Computed values

zinc-blende GaAs in F-43m, Sn on Ga's site next to a vacancy of Ga, charge -2, atom: As with 2 Ga at 2.45 Å and 1 Sn at 2.59 Å, 2.1 Å from the defect by HSE06 ΔSCF on r2SCAN geometries (remark: such values missed their lab check; one k-point can split like atoms by about 0.3 eV) => binding-energy shift of the As 3d photoemission peak from its position in the defect-free material -0.71 eV